PBEsol on HSE06 geometries run on α-GaN, Fe_Ga-In_Ga associate, charge 0, spin 5/2, about Cs symmetry, nucleus: Ga with 4 N at 1.94 to 1.95 Å, 3.17 Å from the atom with the most spin, mean of 2 alike finished: quadrupole coupling eQVzz/h of ⁶⁹Ga = -2.40 MHz, net spin on the atom (in its Voronoi cell) = 0.014 electrons
PBEsol on HSE06 geometries run on beta-Ga2O3, C_O-C_O associate, charge +1, spin 1/2, on the O site with 3 Ga at a mean 1.91 Å and the O site with 3 Ga at a mean 1.91 Å, about Ci symmetry, nucleus: Ga with 5 O at 1.94 to 2.11 Å and 1 C at 2.13 Å, 2.13 Å from the atom with the most spin, mean of 2 alike finished: quadrupole coupling eQVzz/h of ⁶⁹Ga = -7.44 MHz, net spin on the atom (in its Voronoi cell) = 0.069 electrons